Calculated properties

| Crystal | Case | Theory | Remark | Energy change on reactive adsorption of the gas-phase molecule (negative if exothermic) [eV] |
|---|---|---|---|---|
| hexafluorobutadiene adsorbed on Ru(0001), with a quarter layer of O in hcp hollows (2×2) | coverage 0.99 per nm², reacted: split into F (on Ru) and C4F5 (on O and Ru), 1 C-F bond opened | vdW-DF2 | not checked against measurements; other products may be lower | -1.68 |
| EtCOOH adsorbed on Si(100)-(2×1), with one H on each dimer atom | coverage 0.85 per nm², reacted: 1 of its O on 1 Si, 1 of its C on 1 Si, inserted into a surface bond, and in the surface 1 Si-Si bond opened | RPBE-D3//r2SCAN+rVV10 | not checked against measurements; other products may be lower | -0.26 |
| PCl3 adsorbed on amorphous Al2O3 with 7.2 OH per nm² | coverage 0.90 per nm², reacted: split into PCl2 (on O) and HCl (with H from the surface, unbound), 1 P-Cl bond opened | r2SCAN+rVV10 | not checked against measurements; one small patch, and a learned potential made the glass; the surface is metastable, as it has a lower form; other products may be lower | -1.57 |
| SiH3(NEt2) adsorbed on bare RuAl(110) | coverage 1.00 per nm², reacted: split into SiC4H11N (on Al and Ru) and 2 × H (on Ru), 2 Si-H bonds opened | rev-vdW-DF2 | the same calculation in r2SCAN+rVV10 missed its lab check; other products may be lower | -3.80 |
| SiCl₄ on C-type (bixbyite) Y₂O₃(111) after fluorination to 3.1 bridging F per square nanometre | coverage 0.52 per nm², reacted: split into SiCl3 (on O and Y) and Cl (on Y), 1 Si-Cl bond opened | HSE06-D3//r2SCAN+rVV10 | not checked against measurements; other products may be lower | -3.55 |
| HCl adsorbed on zinc-blende ZnS(110), with one H2S for each top Zn, a third of them split into SH and H | coverage 0.82 per nm², reacted: split into Cl (on Zn) and H (on S), 1 Cl-H bond opened | ωB97M-V//r2SCAN+rVV10 | not checked against measurements; the surface is metastable, as it has a lower form; other products may be lower | -0.63 |
| BH₃/Ir(111), clean surface | coverage 0.98 per nm², reacted: split into BH (on Ir) and 2 × H (on Ir), 2 B-H bonds opened | rev-vdW-DF2 | the same calculation in r2SCAN+rVV10 missed its lab check; counts from the monomer, though the vapour can be largely dimers; other products may be lower | -3.04 |
| SiMeCl3 adsorbed on bare C54-TiSi2(001) | coverage 0.64 per nm², reacted: split into SiCH3Cl2 (on Si and Ti) and Cl (on Ti), 1 Si-Cl bond opened | r2SCAN+rVV10 | not checked against measurements; the thin slab distorts; the surface is metastable, as it has a lower form; other products may be lower | -2.55 |
| atomic O adsorbed on hydroxylated wurtzite ZnO(10-10), with 3.0 terminal OH, 3.0 bridging OH and 3.0 H2O per nm² | coverage 0.75 per nm², reacted: O2H (with OH from the surface, on Zn) | ωB97M-V//r2SCAN+rVV10 | not checked against measurements; other products may be lower | -1.77 |
| WF₆ on amorphous SiO₂ with 4.1 OH/nm² | coverage 0.69 per nm², reacted: split into WF5 (on O) and F (on Si), 1 W-F bond opened | r2SCAN+rVV10 | this method missed its lab check; one small patch, and a learned potential made the glass; the surface is metastable, as it has a lower form; other products may be lower | -1.62 |
| NH₂ on mono-Cl-terminated Ge(100)-(2×1), both dimer atoms carrying one Cl each | coverage 0.78 per nm², reacted: its N on 2 Ge, inserted into a surface bond, and in the surface 1 Ge-Ge bond opened | HSE06-D3//r2SCAN+rVV10 | not checked against measurements; electrons probably enter the slab's conduction band, so it's sensitive to the cell and method; other products may be lower | -1.86 |
| AlMe2Cl adsorbed on bare monoclinic ZrO2(001) | coverage 0.93 per nm², reacted: split into AlC2H6 (on O) and Cl (on Zr), 1 Al-Cl bond opened | r2SCAN+rVV10 | not checked against measurements; counts from the monomer, though the vapour can be largely dimers; the surface is metastable, as it has a lower form; other products may be lower | -4.03 |
| N₂O/Rh(111), clean surface | coverage 1.01 per nm², reacted: split into N2 (on Rh) and O (on Rh), 1 N-O bond opened | r2SCAN+rVV10 | this method missed its lab check; other products may be lower | -3.43 |
| dicobalt hexacarbonyl tert-butylacetylene adsorbed on bare monoclinic HfO2(-111) | coverage 0.76 per nm², reacted: 3 of its O on 1 Hf, 1 of its Co on 1 O, rearranged, and in the adsorbate 1 Co-C bond opened and 1 C-C and 2 Co-C bonds formed | HSE06-D3//r2SCAN+rVV10 | not checked against measurements; other products may be lower | -2.54 |
| Br₂/Cu(111), clean surface | coverage 1.14 per nm², reacted: split into 2 × Br (on Cu), 1 Br-Br bond opened | RPBE | the same calculation in r2SCAN+rVV10 missed its lab check | -2.95 |
| AlMe2Cl adsorbed on fluorinated bixbyite In2O3(111), with 3.4 bridging F per nm² | coverage 0.56 per nm², reacted: split into AlC2H6 (on F and O) and Cl (on In), 1 Al-Cl bond opened | RPBE-D3//r2SCAN+rVV10 | not checked against measurements; counts from the monomer, though the vapour can be largely dimers; other products may be lower | -1.88 |
| 1,3-dimethylimidazol-2-ylidene adsorbed on bare Cu2O(111) | coverage 0.81 per nm², reacted: C5H8N2O (with O from the surface, unbound) | RPBE-D3//r2SCAN+rVV10 | other products may be lower | -3.17 |
| Cl2 adsorbed on bare cubic TaN(100), distorted | coverage 0.65 per nm², reacted: split into 2 × Cl (on Ta), 1 Cl-Cl bond opened | r2SCAN+rVV10 | this method missed its lab check; the thin slab distorts; the surface is metastable, as it has a lower form | -6.43 |
| BCl3 adsorbed on W(110), with half a layer of O in threefold hollows (2×1) | coverage 0.88 per nm², reacted: split into BCl2 (on O) and Cl (on W), 1 B-Cl bond opened | r2SCAN+rVV10 | not checked against measurements; other products may be lower | -1.80 |
| Hf(NMe2)4 adsorbed on hydroxylated rutile SnO2(110), with 4.7 terminal OH and 4.7 bridging OH per nm² | coverage 0.78 per nm², reacted: HfC8H25N4 (with H from the surface, on O) | RPBE-D3//r2SCAN+rVV10 | not checked against measurements; depends on the slab's thickness; other products may be lower | -2.25 |
| InMe3 adsorbed on bare NiSi(010), in the setting Pnma, whose b is the shortest axis | coverage 0.89 per nm², reacted: split into InCH3 (on Ni and Si) and 2 × CH3 (on Si), 2 In-C bonds opened | r2SCAN+rVV10 | not checked against measurements; the thin slab distorts; the surface is metastable, as it has a lower form; other products may be lower | -4.23 |
| atomic F adsorbed on diamond(111), with one H on each top C atom | coverage 1.14 per nm², reacted: HF (with H from the surface, unbound) | RPBE-D3//r2SCAN+rVV10 | not checked against measurements; other products may be lower | -2.09 |
| F₂ adsorbed on AlN(0001) with NH₂ on 3/4 of the top Al atoms and NH₃ on the remaining 1/4 | coverage 1.00 per nm², reacted: split into HF (with H from the surface, unbound) and F (on Al), 1 F-F bond opened | r2SCAN+rVV10 | not checked against measurements; the slab has an unscreened polarization field | -5.43 |
| MeSO3H adsorbed on bare β-Mo2N(001) | coverage 0.69 per nm², reacted: split into CH3SO2 (on Mo) and OH (on Mo), 1 S-O bond opened | vdW-DF2 | the same calculation in r2SCAN+rVV10 missed its lab check; the surface is metastable, as it has a lower form; other products may be lower | -4.43 |